Calculated properties

HSE06 run on Hf3LaPbLiO9 [P3m1, no. 156] finished: computed minimum direct band gap = 5.390 eV
revPBE+D3 run on CdZnO2 [P-4m2], -1.5% uniaxial strain along [100] finished: strain energy = 0.570 meV per atom, uniaxial stress σ (positive in tension) = -0.892 GPa
r2SCAN+rVV10 run on ordered Hf0.75Ti0.25O2 [Pm-3m, no. 221] finished: conduction-band effective mass = 1.72 mₑ
LDA run on CsBiO3 [Pm-3m], -2.4% uniaxial strain along [001] (remark: doubtful) finished: density of states N(E) averaged over approximately E_F ± 0.2 eV = 0.657 states/eV per atom
r²SCAN run on NbSiC2 [P3m1, no. 156] (remark: doubtful: it includes the strain energy of another functional's geometry) finished: E_form = -0.08 eV/atom
GGA-PBEsol run on alpha-trilithium nitride, (0001) plane strained biaxially by +1% finished: lattice constant a = 3.645 angstrom, c lattice constant = 3.846 angstrom, density = 1.307 g/cc, mean nearest-neighbour distance = 2.014 angstrom, shortest bond length from Li to its first coordination sphere = 1.923 angstrom, longest center-to-vertex distance in the Li coordination polyhedron = 2.105 angstrom; vs experiment: unstrained Li3N (P6/mmm): a = 3.66, c = 3.89 Å, density 1.28 g/cm³
PET-MAD-S 1.6 (machine-learned potential) run on SnZrSe4, 2D slab, ε_yy = +4.8%, other strain components zero, y in-plane and ⊥ shortest lattice vector finished: strain energy = 16.20 meV per atom, uniaxial stress as force per unit width (positive for tension) = 2.471 N/m
HSE06 run on ZrHf3S5Se3 [Pm, no. 6], uniaxial strain ε = +3% along [100] finished: computed minimum direct band gap = 1.216 eV
GGA-PBEsol run on TiHfSr2O6 [Amm2, no. 38], (001) plane strained biaxially by +2% (remark: doubtful) finished: conduction-band effective mass = 2.27 mₑ
r²SCAN run on FeCr3Zn2O8 [C2/m, no. 12] finished: largest atomic spin magnetic moment = 4.130 μB
PET-OMat-S (machine-learned potential) run on Ni3PdSi4 [Pm, no. 6], uniaxial strain ε = -0.5% along [100] finished: volume = 12.9 A^3/atom
r²SCAN run on Cd3MgS2Se2 [Cm, no. 8], (001) plane strained biaxially by -2% finished: conduction-band effective mass = 0.16 mₑ
GGA-PBEsol run on Ti2LaLiO6 [I-42m, no. 121] (remark: doubtful) finished: hole effective mass (harmonic mean over directions) = 2.283 mₑ
r²SCAN run on indium monoiodide (InI) [F-43m, no. 216] finished: total energy with respect to the Cmcm structure = 192.4 meV per atom
GGA-PBEsol run on AgMg [R-3m] finished: density of states N(E) averaged over approximately E_F ± 0.2 eV = 0.317 states/eV per atom, unscreened plasma energy averaged over polarisation directions = 8.260 eV, basal-plane Drude plasma energy ħω_p = 8.020 eV, ħω_p,c = 8.721 eV, directionally averaged resistivity–mean free path product = 9.066 10⁻¹⁶ Ω m², ρ_0λ within the basal plane = 9.152 10⁻¹⁶ Ω m²
PBEsol+D3(BJ) run on magnesium silicon nitride (MgSiN2) [R3m, no. 160] finished: volume = 10.7 A^3/atom